Calculated properties

1. Sn4TeS3 in Pm: r2SCAN+rVV10 mean atoms-in-molecules (AIM) basin volume for Sn 24.1 Å3, mean atoms-in-molecules (AIM) basin volume for Te 34.9 Å3, mean atoms-in-molecules (AIM) basin volume for S 27.7 Å3
2. rhombohedral GaYRb2Cl6 in R-3: r2SCAN+rVV10 in-plane electron effective mass m*ab 0.96 m_e, me*[001] 1.9 m_e
3. orthorhombic Pd2AgLiF8 in Cmmm: r²SCAN mean atoms-in-molecules (AIM) basin volume for Li 3.4 Å3, mean atoms-in-molecules (AIM) basin volume for Ag 16.9 Å3, mean atoms-in-molecules (AIM) basin volume for Pd 13.1 Å3, mean atoms-in-molecules (AIM) basin volume for F 13.9 Å3
4. monoclinic TiMnNaS4 in P2/m: r²SCAN Mn 3d orbital occupancy per atom 5.2, barycentre of the filled part of the Mn 3d band referenced to the Fermi energy -3.67 eV, Ti 3d orbital occupancy per atom 2.6, S 3p orbital occupancy per atom 4.8, barycentre of the filled part of the S 3p band referenced to the Fermi energy -3.38 eV
5. trigonal LiRbSiF6 in P312: r²SCAN dNN(Si–F) 1.70 Å, dNN(Li–F) 2.02 Å, dNN(Rb–F) 2.78 Å
6. VRhIr2 in Cmcm: r²SCAN imaginary part of the interband dielectric function at 3 eV 33, imaginary part of the interband dielectric function at 5 eV 9.6
7. monoclinic Sn2K2S5 in C2/c: r2SCAN+rVV10 shifted to the HSE06 gap RI (long-wavelength limit) 2.32, high-frequency relative permittivity 5.39, index of refraction at 589 nm 2.50, birefringence Δn at long wavelengths 0.139, birefringence value (Δn) at λ = 589 nm 0.207, lowest photon energy with direct absorption coefficient α_dir ≥ 1 μm⁻¹ 2.64 eV
8. Ba3GaSb in C2/m: r2SCAN+rVV10 elastic constant C11 41.6 GPa, elastic constant C12 13.2 GPa, elastic constant C13 15.9 GPa, elastic constant C22 40.0 GPa, elastic constant C23 14.7 GPa, elastic constant C33 34.2 GPa
9. monoclinic ZnRb2O2 in P21/c: r²SCAN compression modulus 32 GPa
10. monoclinic Pt4Ge2Bi3 in C2/m: r²SCAN imaginary part of the interband dielectric function at 3 eV 18, imaginary part of the interband dielectric function at 5 eV 8.0
11. orthorhombic Pt3Sb in Cmmm: r²SCAN intensity reflection coefficient at 450 nm 61 %, intensity reflection coefficient at 550 nm 60 %, intensity reflection coefficient at 633 nm 58 %, intensity reflection coefficient at 650 nm 57 %
12. orthorhombic BiY2SbO8 in Cmmm, antimony-121 Mössbauer spectra: r²SCAN antimony isomer shift referenced to InSb 7.85 mm/s, electric quadrupole interaction parameter eQV_zz for antimony 5.75 mm/s, Vzz(Sb) -13.1 ×10²¹ V/m², EFG asymmetry (Sb) 0.89